Simulation summary

According to MS-B86bl, CoPtNi2Al4 in No. 107 (remark: doubtful: it includes the strain energy of another functional's geometry) has a formation energy of -0.75 eV/atom.
At the PET-OMat-S (machine-learned potential) level, Cr3Fe3Ge2 in R32 shows a shear modulus (Hill average) of 80.65 GPa, a Young's modulus (Hill average) of 208.6 GPa, an elastic constant C11 of 269.8 GPa, an elastic constant C12 of 112.7 GPa, an elastic constant C13 of 123.0 GPa and an elastic constant C33 of 256.2 GPa.